{"formula": "BaGaBi2", "sg": "I4/mmm", "xc": "r2SCAN+rVV10", "density [g/cm³]": 7.93, "energy above competing phases [meV/atom]": 78, "cohesive energy [eV/atom]": 3.15, "states at Fermi level [per eV per atom]": 0.31}
{"formula": "ordered Mg0.2Zn0.8O", "sg": "No. 36", "xc": "r2SCAN", "density [g/cm³]": 5.13, "energy above competing phases [meV/atom]": 20, "cohesive energy [eV/atom]": 4.04}
{"formula": "BaSi3O4", "sg": "No. 190", "xc": "r2SCAN", "density [g/cm³]": 3.89, "energy above competing phases [meV/atom]": 592, "cohesive energy [eV/atom]": 5.43}
{"formula": "DyHg3", "sg": "No. 194", "xc": "r2SCAN", "density [g/cm³]": 13.70, "energy above competing phases [meV/atom]": -47, "states at Fermi level [per eV per atom]": 0.45}
{"formula": "AgIn3P2Te2", "sg": "No. 115", "xc": "r2SCAN", "density [g/cm³]": 5.39, "energy above competing phases [meV/atom]": 26, "cohesive energy [eV/atom]": 3.02}
{"formula": "Y3CuO6", "sg": "P-1", "xc": "r2SCAN+U", "density [g/cm³]": 5.50, "energy above competing phases [meV/atom]": 34}
{"formula": "Ca2Cu2Ag", "sg": "No. 65", "xc": "r2SCAN", "density [g/cm³]": 4.86, "energy above competing phases [meV/atom]": 38, "cohesive energy [eV/atom]": 3.12, "states at Fermi level [per eV per atom]": 0.41}
{"formula": "Hf36NiSi17C18", "sg": "P-6m2", "xc": "r2SCAN", "density [g/cm³]": 10.70, "energy above competing phases [meV/atom]": 145, "cohesive energy [eV/atom]": 7.08, "states at Fermi level [per eV per atom]": 0.35}
{"formula": "CuAu-ordered GaAs0.5P0.5", "sg": "No. 115", "xc": "r2SCAN+rVV10", "density [g/cm³]": 4.79, "energy above competing phases [meV/atom]": 8, "cohesive energy [eV/atom]": 3.64}
{"formula": "Ag8Mg15Al8GeTe32", "sg": "I-4", "xc": "r2SCAN", "density [g/cm³]": 4.48, "energy above competing phases [meV/atom]": 18, "cohesive energy [eV/atom]": 3.10}
{"formula": "Sc3ZrO", "sg": "Pm-3m", "case": "no spin", "xc": "r2SCAN+rVV10", "density [g/cm³]": 4.39, "cohesive energy [eV/atom]": 5.48, "states at Fermi level [per eV per atom]": 1.296}
{"formula": "TlAc3O6", "sg": "No. 36", "xc": "r2SCAN", "density [g/cm³]": 8.88, "energy above competing phases [meV/atom]": -23, "cohesive energy [eV/atom]": 5.89}
{"formula": "Ag2CdSiTeS3", "sg": "No. 8", "xc": "r2SCAN+rVV10", "density [g/cm³]": 5.07, "energy above competing phases [meV/atom]": 79, "cohesive energy [eV/atom]": 3.47}
{"formula": "Sc3Zn3O", "sg": "Fd-3m", "xc": "r2SCAN", "density [g/cm³]": 5.40, "energy above competing phases [meV/atom]": -8, "cohesive energy [eV/atom]": 4.00, "states at Fermi level [per eV per atom]": 0.51}
{"formula": "YRhSi2", "sg": "No. 63", "xc": "r2SCAN", "density [g/cm³]": 5.83, "energy above competing phases [meV/atom]": 30, "cohesive energy [eV/atom]": 5.71, "states at Fermi level [per eV per atom]": 0.42}
{"formula": "Sc4MgRh", "sg": "No. 216", "xc": "r2SCAN", "density [g/cm³]": 3.83, "energy above competing phases [meV/atom]": 19, "cohesive energy [eV/atom]": 4.25, "states at Fermi level [per eV per atom]": 1.03}
{"formula": "W11MoO36", "sg": "Pmmm", "xc": "r2SCAN+rVV10", "density [g/cm³]": 6.27, "energy above competing phases [meV/atom]": 65, "cohesive energy [eV/atom]": 6.43}
{"formula": "ordered Bi2Se1.5S1.5", "sg": "No. 26", "xc": "r2SCAN+rVV10", "density [g/cm³]": 7.30, "energy above competing phases [meV/atom]": 11, "cohesive energy [eV/atom]": 3.19}
{"formula": "Sr24W7SeO48", "sg": "No. 2", "xc": "r2SCANh", "density [g/cm³]": 6.24, "energy above competing phases [meV/atom]": 2}
{"formula": "Ca3Pd2", "sg": "R-3", "xc": "BEEF-vdW", "density [g/cm³]": 4.10, "states at Fermi level [per eV per atom]": 0.42}
{"formula": "Sr9Ge5", "sg": "No. 176", "xc": "r2SCAN", "density [g/cm³]": 4.12, "energy above competing phases [meV/atom]": 56, "cohesive energy [eV/atom]": 3.14}
{"formula": "CuCd24Zn7O32", "sg": "No. 8", "xc": "r2SCAN", "density [g/cm³]": 6.46, "energy above competing phases [meV/atom]": 75, "cohesive energy [eV/atom]": 3.29}
{"formula": "B20 RuGe", "sg": "No. 198", "xc": "r2SCAN", "density [g/cm³]": 10.09, "energy above competing phases [meV/atom]": 7, "cohesive energy [eV/atom]": 5.35}
{"formula": "Y16Mo15O46(SO2)", "sg": "No. 1", "xc": "r2SCAN+U", "density [g/cm³]": 6.10, "energy above competing phases [meV/atom]": 74}
{"formula": "Sr5Hg3", "sg": "No. 140", "xc": "r2SCAN", "density [g/cm³]": 5.79, "energy above competing phases [meV/atom]": 14, "cohesive energy [eV/atom]": 1.74, "states at Fermi level [per eV per atom]": 0.73}
{"formula": "LiRu3Al4", "sg": "No. 229", "xc": "r2SCAN", "density [g/cm³]": 6.54, "energy above competing phases [meV/atom]": -2, "cohesive energy [eV/atom]": 5.02, "states at Fermi level [per eV per atom]": 0.26}
{"formula": "Pr2GeP", "sg": "No. 14", "xc": "HSE06", "density [g/cm³]": 5.69, "energy above competing phases [meV/atom]": 108}
{"formula": "CaPtSi", "sg": "No. 14", "xc": "r2SCAN", "density [g/cm³]": 7.33, "energy above competing phases [meV/atom]": 23, "cohesive energy [eV/atom]": 5.19, "states at Fermi level [per eV per atom]": 0.21}
{"formula": "Dy5CoBi2", "sg": "No. 62", "xc": "r2SCAN+rVV10", "density [g/cm³]": 10.03, "states at Fermi level [per eV per atom]": 0.59}
{"formula": "Sc3ZrN3", "sg": "I-43m", "xc": "r2SCAN", "density [g/cm³]": 4.77, "energy above competing phases [meV/atom]": 50, "cohesive energy [eV/atom]": 6.41, "states at Fermi level [per eV per atom]": 0.35}
{"formula": "pyroxene SrMnGe2O6", "xc": "r2SCAN+U+rVV10", "density [g/cm³]": 4.93, "energy above competing phases [meV/atom]": -15}
{"formula": "C15 ScIr2", "xc": "r2SCAN", "density [g/cm³]": 14.32, "cohesive energy [eV/atom]": 6.90, "states at Fermi level [per eV per atom]": 0.606}